Computed values

A neutral scandium vacancy (V_Sc) in ScSbO4 in I4_1md, No. 109 (24-atom cell) was studied in MS-B86bl, where its total magnetization of the cell equals 3 Bohr magnetons and its largest local magnetic moment (spin contribution) equals 0.682 Bohr magnetons.

La6Al7 in R-3m, No. 166 was studied in r²SCAN, where its formation energy equals -0.4 eV atom⁻¹.